## clean α-Al2O3(0001), Si atom (in Cl5Si2; bonded to 2 Cl and Si, and to 3 O of the surface) of reacted Si2Cl6 (split into Cl5Si2 (on Al and O) and Cl (on Al)), coverage 0.73 per nm²
r2SCAN+rVV10 results
remark: other products may be lower
minimum bond distance r_min(Si–Cl): 2.39 angstrom
distance from Si to its farthest bonded Cl neighbor: 2.40 angstrom
interatomic distance between bonded Si atoms: 2.50 angstrom
d_min(Si_ads–O_surf): 1.75 angstrom
longest Si–O(surf) bond length: 1.80 angstrom
height z (z = 0 at the top heavy atom of the adsorbate-free surface): 1.0 angstrom

## p(2×2)-O/Ir(111) (0.25 ML, fcc hollow), Si atom (in Cl2Si; bonded to 2 Cl, and to O and Ir of the surface) of reacted SiHCl3 (split into Cl2Si (on Ir and O), H (on O) and Cl (on Ir)), coverage 0.98 per nm²
r2SCAN+rVV10 results
remark: other products may be lower
minimum bond distance r_min(Si–Cl): 2.04 angstrom
distance from Si to its farthest bonded Cl neighbor: 2.15 angstrom
distance from adsorbate Si to the bonded surface O atom: 1.70 angstrom
distance from adsorbate Si to the bonded surface Ir atom: 2.29 angstrom
height z (z = 0 at the top heavy atom of the adsorbate-free surface): 0.9 angstrom

## clean monoclinic ZrO2(-111) surface, Si atom (in Cl3Si; bonded to 3 Cl, and to O of the surface) of reacted SiCl4 (split into Cl3Si (on O and Zr) and Cl (on Zr)), coverage 0.75 per nm²
r2SCAN+rVV10 results
remark: other products may be lower
minimum bond distance r_min(Si–Cl): 2.01 angstrom
distance from Si to its farthest bonded Cl neighbor: 2.08 angstrom
distance from adsorbate Si to the bonded surface O atom: 1.59 angstrom
height z (z = 0 at the top heavy atom of the adsorbate-free surface): 1.6 angstrom

## amorphous InGaZnO4 with 6.9 OH groups/nm², Si atom (bonded to 3 Cl and Si, and to 2 O of the surface) of intact adsorbed Si2Cl6, coverage 0.86 per nm²
r2SCAN+rVV10 results
remark: one small patch, and a learned potential made the glass; the surface is metastable, as it has a lower form; at best metastable, as a reacted form is lower; a bond of the surface opens
minimum bond distance r_min(Si–Cl): 2.22 angstrom
distance from Si to its farthest bonded Cl neighbor: 2.32 angstrom
interatomic distance between bonded Si atoms: 2.40 angstrom
d_min(Si_ads–O_surf): 1.74 angstrom
longest Si–O(surf) bond length: 1.75 angstrom
height z (z = 0 at the top heavy atom of the adsorbate-free surface): -0.1 angstrom

## adsorbate-free Si(100) with buckled Si-Si dimers in a p(2×2) arrangement, Si atom (bonded to 3 Cl and Si) of intact adsorbed Si2Cl6, coverage 0.85 per nm²
r2SCAN+rVV10 results
remark: at best metastable, as a reacted form is lower
minimum bond distance r_min(Si–Cl): 2.04 angstrom
distance from Si to its farthest bonded Cl neighbor: 2.34 angstrom
interatomic distance between bonded Si atoms: 2.47 angstrom
height z (z = 0 at the top heavy atom of the adsorbate-free surface): 3.0 angstrom

## OH-terminated m-HfO2(-111) (terminal OH: 2.3 nm⁻², bridging OH: 2.3 nm⁻²), Si atom (bonded to 4 Cl, and to O of the surface) of intact adsorbed SiCl4, coverage 0.76 per nm²
r2SCAN+rVV10 results
remark: at best metastable, as a reacted form is lower
minimum bond distance r_min(Si–Cl): 2.04 angstrom
distance from Si to its farthest bonded Cl neighbor: 2.26 angstrom
distance from adsorbate Si to the bonded surface O atom: 1.70 angstrom
height z (z = 0 at the top heavy atom of the adsorbate-free surface): 1.5 angstrom